DFT results

| formula | symmetry | functional | remark | result |
|---|---|---|---|---|
| AgCsBr₂ | P4/nmm, #129 | r²SCAN+rVV10 | - | √⟨u_c²⟩ of Cs at 298 K 0.165 Å; Cs RMS displacement ⊥ c at 298 K 0.200 Å; √⟨u_c²⟩ of Ag at 298 K 0.166 Å; Ag RMS displacement ⊥ c at 298 K 0.206 Å; √⟨u_c²⟩ of Br at 298 K 0.193 Å; Br RMS displacement ⊥ c at 298 K 0.206 Å |
| CdCu₂O₄ | I4₁/a, #88 | r2SCAN | - | root-mean-square displacement of Cu along one axis at 298 K 0.066 Å; root-mean-square displacement of Cd along one axis at 298 K 0.078 Å; root-mean-square displacement of O along one axis at 298 K 0.081 Å |
| Nd₄O₄Se₃ | Amm2, #38 | r2SCAN | without LO-TO splitting | maximum zone-center phonon frequency (no LO-TO splitting) 504 cm⁻¹ |
| HfSeS | P3m1 | r²SCAN+rVV10 | - | √⟨u_c²⟩ of Hf at 298 K 0.120 Å; Hf RMS displacement ⊥ c at 298 K 0.078 Å; √⟨u_c²⟩ of Se at 298 K 0.098 Å; Se RMS displacement ⊥ c at 298 K 0.086 Å; √⟨u_c²⟩ of S at 298 K 0.100 Å; S RMS displacement ⊥ c at 298 K 0.087 Å |